amorphous Ti<sub>0.50</sub>(Si,Ge)0.50 contact to Si<sub>0.5</sub>Ge<sub>0.5</sub> with Si replaced by B at film site 4 (neighbouring atoms 3 Ti, 1 Ge and 2 Si, wide sample 9) by r²SCAN => added volume ΔV from the dopant -6.55 Å³, energy remaining after the dopant is removed 0.0012 eV, unsigned residual change in volume following dopant removal 0.18 Å³
chemisorbed oxygen on Pd(111) with -3.5% lattice strain by the mean of r2SCAN and BEEF-vdW => ΔE<sub>ads</sub>(O, θ = 1/4 ML) -1.14 eV, ν<sub>⊥</sub>(O) at 1/4 ML 482 cm-1, energy change on swapping the surface and subsurface layers under oxygen 0.00 eV/atom
O adsorbed on monolayer Sc on Hf(0001) by HSE06 (VASP, free layers: 2, k points: 12, layers: 4) => ΔE<sub>ads</sub>(O, θ = 1/4 ML) -6.27 eV
As for Si in plane 2 (site 4, with 4 Si as neighbours) at a contact of amorphous Pt0.50Si0.50 on Si, sample 2 by r2SCAN (our DFT code, on VASP's structure) => E<sub>seg</sub> relative to the bulk -0.98 eV, electron Schottky barrier shift Δφ<sub>Bn</sub> -0.396 eV
second configuration of the Cu Σ5(100) twist GB by r2SCAN (our DFT code, on a learned potential's structure, transmission mesh ang: 130) => resistance-area product 0.185 fΩ m²
Al for Si in plane 3 (site 1, with 4 Si as neighbours) at a contact of amorphous Ti0.50Si0.50 on Si, sample 11 by r²SCAN => added volume ΔV from the dopant 1.25 Å³, energy remaining after the dopant is removed 0.00013 eV, unsigned residual change in volume following dopant removal 0.042 Å³
O adsorbed on monolayer Re on Ir(111) by the mean of r2SCAN and BEEF-vdW => differential adsorption energy of oxygen on going from 1/2 to 1 monolayer -2.98 eV, energy change on swapping the surface and subsurface layers under oxygen 0.35 eV/atom
chemisorbed oxygen on Rh(111) with +2% lattice strain by r2SCAN (our DFT code, four layers) => ΔE<sub>ads</sub>(O, θ = 1/4 ML) -2.18 eV
Σ3(112) GB in W with Si segregated to the large-volume substitutional site by HSE06 (our DFT code, on a learned potential's structure, mesh ang: 24) => segregation energy per defect -0.31 eV
Al-doped a-Ti<sub>0.50</sub>(Si,Ge)0.50/Si<sub>0.5</sub>Ge<sub>0.5</sub> contact (sample 4, dopant on Ge site 3 in plane 4, with 1 Ge and 3 Si neighbors) by HSE06+SOC => E<sub>seg</sub> relative to the bulk -0.51 eV, electron Schottky barrier shift Δφ<sub>Bn</sub> 0.560 eV
a Σ5(210) grain boundary in Rh with B in hole 1 and Si for its roomy atom by r2SCAN (VASP, on a learned potential's structure, cutoff ev: 450, mesh ang: 32, semicore: True) => segregation energy per defect -0.88 eV
Si hopping along Si⁰-Si³⁺-O at a Si(001)/SiO2 interface, model A (entry 1: Si-Si 2.39 Å, Si-O-Si 118°) by HSE06 (VASP, on relaxed structures, arrangements: 3, hybrid on mesh: True) => formation energy E<sub>f</sub> relative to the atom in bulk crystalline Si 3.57 eV